DFT results

formula; space group; case; method; electronic density of states near the Fermi level (within about 0.4 eV) [states/eV per atom]; spin polarisation near the Fermi level [%]; net spin magnetisation per cell [μ_B]; maximum spin magnetic moment on a single atom [μ_B]
Gd4Sb3; I-43d; Zr at the Gd position (ZrGd), sublattice concentration 1/16; DFT (r2SCAN); 0.522; 12.99; 117.6; 7.067